Task: estimate the DFT-r2SCAN result for a silver substitutional on aluminum (AgAl) in Al₇BN₈ (Cm) (ordered alloy, Wyckoff position 4b, coordinated by 4 N at an average distance of 1.90 Å) (remark: this charge state isn't settled).
Answer: Q_Bader(Ag), q = +1 0.70 e and Q_Bader(Ag), q = 0 0.63 e